Simulation summary

crystal  system  functional  shortest bond from adsorbate Al to surface Ir [Å]  shortest bond from adsorbate Al to surface Al [Å]  shortest bond from adsorbate N to surface Ir [Å]  shortest bond from adsorbate N to surface Al [Å]  longest C-N bond length within the adsorbate [Å]  C-C bond length within the adsorbate [Å]
Al(Me-amd)Cl adsorbed on Al/Ir-terminated IrAl(110)  Me-amd: N,N'-dimethylacetamidinate  rev-vdW-DF2  2.46  2.69  2.17  2.06  1.50  1.51